First-principles data

| crystal | space group | theory | result | expt. |
|---|---|---|---|---|
| Al | Fm-3m | rev-vdW-DF2 | a 4.037 Å | a = 4.05 Å (fcc, 298 K, X-ray diffraction) |
| tetragonal HfAg | P4/nmm | DFT-PBE | a 3.443 Å; unit-cell edge length c 6.641 Å | - |